First-principles data

- clean Al(111), ordered monolayer of the phosphonic acid C8H19O3P (R-PO(OH)2 → RPO3* + H2, R = octyl), 1-molecule cell, 3.63 molecules/nm²: optB88-vdW on rev-vdW-DF2 geometries (remark: not checked against measurements; noisy by about 0.05 eV) work function of the uncoated surface 4.23 eV
- bare β-Mo2N(001), ordered monolayer of the phosphonic acid C18H39O3P (R-PO(OH)2 → RPO3H* + ½ H2, R = octadecyl), 2-molecule cell, 3.69 molecules/nm²: optB88-vdW on rev-vdW-DF2 geometries (remark: not checked against measurements; r2SCAN+rVV10's magnetism here may be an artefact; noisy by about 0.05 eV) work function of the uncoated surface 4.15 eV